gas-phase oxidative-addition pathway from CuI + CH3OH to CuH(CH3O)I / ωB97X-D3(BJ) (remark: a species has a lower, rearranged form; a species is a high-lying triplet, not what would really form) / partial charge on the product's copper atom (Hirshfeld scheme) 0.42 e